zirconium oxide (ZrO2) (space group #60); HISS; theoretical band gap Eg: 6.88 eV; vs measured: ZrO2 (phase not stated): band gap = 5.8 eV (gate oxide)
Ag-Zn-In compound Ag3ZnIn8, (111) slab, about 11 Å thick, with Sn for the outermost In; HSE06; average DOS within approximately ±0.2 eV of the Fermi level: 0.419 states/eV per atom
CaNi4AsP2 (space group #123); HSE06; average DOS within approximately ±0.4 eV of the Fermi level: 0.415 states/eV per atom
Co-Al compound Co5Al (space group #189); GGA-PBEsol (remark: without LO-TO splitting); highest-frequency Γ mode without LO–TO splitting: 364 cm⁻¹
YAlGe (space group I4/mmm), neutral Ge-on-Al antisite, 30-atom cell; HSE06; average DOS within approximately ±0.4 eV of the Fermi level: 0.348 states/eV per atom
Zr-Sn compound Zr4Sn (space group #74); GGA-PBEsol; E_f: -0.27 eV atom⁻¹
CsHgFCl2 (space group P21/m), (010) surface, 6.7 Å film; r²SCAN (remark: doubtful: the cells may differ in a second way, such as a distortion that only some of them made, so their differences needn't come from the stated change); valence band maximum below the vacuum level: 6.44 eV
cesium copper sulfide (CsCuS) (space group #63), neutral sulfur on the copper site (S_Cu), 36-atom cell; LDA (remark: doubtful); M_tot per cell: 0.000 μB; largest on-site spin moment: 0.000 μB
magnesium zinc nitride (MgZn2N2) (space group #164), (11-20)-oriented surface, 5.0 Å film; HISS; valence band maximum below the vacuum level: 5.53 eV
Sc-Ti-Co compound ScTiCo2 (space group #225), (110)-oriented surface, 6.4 Å film; GGA-PBEsol; mean nearest-neighbour distance: 2.503 Å; height difference between the highest and lowest nuclei in the film: 4.663 Å; shortest interatomic distance: 2.416 Å
Mg2Pt (space group I4/mcm), Tl substituting for Mg, 1 in 16; GGA-PBEsol; substitution energy E_sub: 0.80 eV
Ca3SiO (space group #74), bismuth at the silicon position (Bi_Si), 1 in 8; N12 (remark: doubtful); substitution energy E_sub: -0.74 eV
Ba-Rh-Zn compound BaRh2Zn (space group #166); HSE06; single-crystal elastic constant C33: 116.0 GPa; single-crystal elastic constant C44: 8.95 GPa; Poisson's ratio (Voigt–Reuss–Hill average): 0.336
La-Ir-Pd compound La2IrPd (space group #123), (110)-oriented surface, 7.6 Å film; r2SCAN+SOC (remark: doubtful: it includes the strain energy of another functional's geometry); surface energy: 0.89 J m⁻²
Pd-Au-Zn compound PdAu2Zn5 (space group #12), nickel at the palladium position (Ni_Pd), 1 in 4; r²SCAN; substitution energy E_sub: 0.87 eV
gallium aluminum sulfide (GaAlS3), neutral sulfur vacancy (V_S) (next to 3 Al and 1 Ga) in a sheet, 20-atom cell; r²SCAN (remark: doubtful); valence band maximum below the vacuum level: 6.43 eV